Ru-doped Σ11 (113)[1-10] symmetric tilt grain boundary in fcc Cu, 0.85 nm² per solute atom by RPBE (remark: only its sign in r2SCAN was checked against measurements) → Rice-Wang ΔW_sep per solute, no solute migration to a better surface site after cleavage (< 0 embrittling) 0.83 eV
Cu in hcp Ru at the symmetric tilt grain boundary with boundary plane (10-13) and rotation axis [1-210], 0.67 nm² per solute atom by RPBE (remark: only its sign in r2SCAN was checked against measurements) → Rice-Wang ΔW_sep per solute, no solute migration to a better surface site after cleavage (< 0 embrittling) -0.64 eV